a free-standing (110) film of 6 cation layers cut from rutile (P42/mnm) GeO2 (2×1 cell, bare, doped with 1 Si for Ge per 36 Å² cell, dopants in the middle layers) was studied in PBEsol on r2SCAN+rVV10 geometries (remark: not checked against measurements), where its solution energy (taking up α-cristobalite and giving off rutile GeO2) equals 0.392 eV per Si and its unsigned change in vacuum-level step relative to the undoped film equals 0.05 eV. Within HSE, Ru on Al's site in Al2SbAs (P-4m2) (an ordered alloy) is found to have a dNN(Ru–As) at q = +1 of 2.39 angstrom, a Ru displacement from the ideal lattice site, charge state +1 of 0.10 angstrom, a dNN(Ru–As) at q = 0 of 2.42 angstrom, a Ru displacement from the ideal lattice site, charge state 0 of 0.21 angstrom, a dNN(Ru–As) at q = -1 of 2.41 angstrom and a Ru displacement from the ideal lattice site, charge state -1 of 0.35 angstrom. The O-Te pair (O_i–Te_Si) in diamond cubic Si (charge +1, spin 1/2, about Cs symmetry, nucleus: Si with 4 Si at 2.35 to 2.36 Å, 5.78 Å from the atom with the most spin, mean of 2 alike) was studied in DD-PBE0 on HSE06 geometries (remark: probably depends on the cell's size), where its ∫(ρ↑ − ρ↓) dV over the atom's Voronoi cell equals 0.006 electrons. Within r2SCAN+rVV10, bare Co(0001) following hydrogen adsorption, 28.5 × 10¹⁴ cm⁻² H added (0.63 nm² cell) (remark: a lower structure may exist; from a provisional projection) is found to have an initial mean ICOHP of intact Co–Co backbonds, surface Co later bonded to 1 added H of -1.16 eV and a mean ICOHP of the intact Co–Co back bonds after modification, for surface Co bonded to 1 added H of -1.08 eV. Li on Be's site next to interstitial H in wurtzite BeO (P63mc) (in its lowest form at each charge) was studied in DD-r2SCAN (remark: not checked against measurements), where its donor level (+1/0) above Ev equals 1.27 eV, its pressure coefficient of ε(+1/0) − EV equals -2 meV/GPa and its pressure derivative of the (+1/0) level depth below the conduction-band minimum equals 53 meV/GPa. Within r²SCAN, F on O's site in amorphous In-Zn oxide (In:Zn = 1:2) (remark: a learned potential made the glass; not checked against measurements; a lower hop is often missed; one hop doesn't show how mobile it is) is found to have a spread (standard deviation) across sites of the lowest one-hop diffusion barrier of F, charge +1 of 0.66 eV. the O-transfer step from adsorbed IrO(CH2CHCHCH2) to the Ir(211) surface, IrO(CH2CHCHCH2)* → Ir(CH2CHCHCH2)* + O* was studied in harmonic transition-state theory on optB88-vdW//rev-vdW-DF2 (remark: the same calculation in rev-vdW-DF2 missed its lab check on barriers), where its log10 k_fwd (s⁻¹) at 200 °C equals 7.9, its log10 k_fwd (s⁻¹) at 300 °C equals 8.8, its log10 k_fwd (s⁻¹) at 400 °C equals 9.5 and its lg(k_rev/s⁻¹) at 300 °C, site-normalised, unit coverages equals 2.7. Within B3LYP-D4/C-PCM, the second transition state in the aqueous cleavage of the Ge-Ge bond of GeH2(OH)-GeH3 (a cluster model of germanium) by water (helped by H3PO4) (3 further explicit waters, etchant at 1 mol/L, direct path with no adduct; at this point: H transfer) is found to have an internuclear distance of the scissile Ge–Ge bond to the leaving group of 4.160 angstrom and an abs(ν_imag) of 154 cm-1. Ge on Zr's site next to Hf on Zr's site in monoclinic ZrO2 (P21/c) (charge -2, atom: Hf with 7 O at 2.05 to 2.26 Å, part of the defect) was studied in PBEsol ΔSCF on r2SCAN geometries (remark: such values missed their lab check, which had only other elements; the frozen core may make Hf's shifts 10 to 20% too large), where its Hf 4f core-level binding energy shift relative to substitutional Hf on the Zr site in charge state 0 equals -0.40 eV. Within r2SCAN + T-matrix and Boltzmann transport, the Zn interstitial in zinc-blende GaAs (charge +1, 1 unpaired electron, no free-carrier scattering, 1e20 defects/cm³, 300 K, relaxation-time approximation) (remark: this method missed its lab check on dopants that give free carriers; the defect's scattering is probably a little low; leaves out scattering by the defect's spin or reorientation) is found to have a frequency at which the cumulative κL reaches 50% of its total of 1.4 THz and a MFP below which phonons contribute 50% of the lattice thermal conductivity of 180 nm. Within PBEsol on rescaled r2SCAN geometries, an additional Cl atom in a-Ru72B28 (in one cell, at the highest saddle of the easiest endless path, with nearby atoms Ru 2.16, Ru 2.16, Ru 2.19, Ru 2.67 Å away, without zero-point energy) (remark: not checked against measurements; one hop may have a higher saddle; for H in metallic glasses such barriers are mostly above the measured ones; a learned potential made the glass) is found to have an activation energy Qp for permeation from gaseous Cl2 on a per-atom basis of 4.37 eV. a Ga vacancy near the interface of SiO2 on the polar faces of GaN (3.3 Å into the GaN from interface 1, the Ga face, (0001), of GaN against SiO2) was studied in HISS (remark: one site in one model; a metastable level in HSE06; the defect moves or rebonds away from this site; a broken-symmetry spin state; the same calculation in HSE06 missed its lab check), where its (+2/+1) charge transition level above the VBM of GaN equals 0.78 eV.